With optB86b-vdW, we obtain for the (11-20) surface of Ru3Ni in P-6m2 (5.3 Å film) an E_vac − E_F of 4.65 eV. With v2-sregTM, we obtain for a slab model of the (10-10) surface of Sc-Pd-Sn compound ScPd2Sn (~12 Å thick, indexed on the ordered crystal's axes, outermost Pd replaced by Pt) a N(E) within ~0.2 eV of E_F of 0.646 states/eV per atom. Calculations on lithium tin oxide (Li4SnO4) in Cmcm with DFT-PBEsol yield a reciprocal of the direction-averaged inverse hole effective mass of 1.457 m0, a modulus of rigidity (Hill average) of 42.08 GPa, an E_Hill of 107.0 GPa, an ω_max(Γ) of the simulation cell of 677.9 cm⁻¹, a Poisson's ratio (Voigt–Reuss–Hill average) of 0.271 and a longitudinal wave velocity of the polycrystalline aggregate of 6.020 km s⁻¹. With DFT (r2SCAN), we obtain for the (010) surface of Ti-Ir compound TiIr2 in Cmmm (11.8-Å-thick slab) a N(E) within ~0.2 eV of E_F of 0.726 states/eV per atom. With r2SCAN+D3(BJ), we obtain for Bi4SeS2Te3 in Pm a reciprocal of the direction-averaged inverse hole effective mass of 0.431 m0 and a Bi4Se3Te3–Bi4S3Te3 mixing energy (R3m endmembers as reference) of 0.501 meV atom⁻¹. Calculations on the Na5Cl4Br (110) surface in C2/m (11.4-Å-thick slab) with r2SCAN+D4 yield a computed smallest valence-to-conduction band gap at the same k-point of 5.050 eV. With MS1, we obtain for InGaBP3 in Cm a computed E_gap of 0.99 eV. With hybrid DFT (HSE06), we obtain for the (001) surface of Sc3Hf2N4 in C2/m (13.4 Å film) an E_vac − E_F of 3.71 eV. Calculations on the (110) surface of La-Y-Ag-Cu compound LaYAgCu in P4mm (5.0-Å-thick slab) with HISS yield a computed E_gap of 0.00 eV. With hybrid DFT (HSE06), we obtain for the (10-10) surface of Ti-Al compound Ti2Al in P-62m (13.0-Å-thick slab) (remark: doubtful: it includes the strain energy of another functional's geometry) a surface energy of 1.91 J/m². With DFT (LDA), we obtain for MnC2O6 in R-3 a net spin moment of 0.33 μB per atom. With DFT (r2SCAN), we obtain for a neutral Sc self-interstitial in yttrium scandium gallium nitride (Y2Sc2GaN5) in R-3m (30-atom supercell, referenced to the pure elements) (remark: doubtful: the cell, or its vacuum, may be too small for this result) an E_f of 1.40 eV. Calculations on Cd5ZnS2Se4 in P31m with Stillinger-Weber (force field) yield a lowest ω_opt(Γ) (< 0 if imaginary) of 80.73 cm⁻¹. With hybrid DFT (HSE06), we obtain for the Mg-Au-Al compound MgAu7Al2 in I4/mmm a N(E) within ~0.2 eV of E_F of 0.252 states/eV per atom. With DFT-PBEsol, we obtain for a neutral vacant Rh site in palladium rhodium selenide (PdRhSe3) in R-3 (periodic cell with 30 atoms) a N(E) within ~0.4 eV of E_F of 0.528 states/eV per atom. Calculations on cesium mercury iodide (Cs2HgI4) in P21 with SCAN yield a computed maximum gap around the Fermi energy of 2.248 eV and a computed ε(lowest unoccupied) − ε(highest occupied) of 2.248 eV.